Computed values

(C8H14N2)Br2 (space group P-1)
functional: r²SCAN+rVV10 shifted to the HSE06 gap
refractive index for 589 nm light polarised at an angle of 35° to the a-axis: 1.65
real part of the refractive index at 589 nm with the electric field 17° off the b axis: 1.86
principal refractive index at 589 nm (axis inclined 31° to c): 1.91

hexagonal vanadium sulfide (VS2) (space group P63mc, No. 186)
functional: r2SCAN
mean combined spin moment of each V atom and the polarization it induces: 1 μB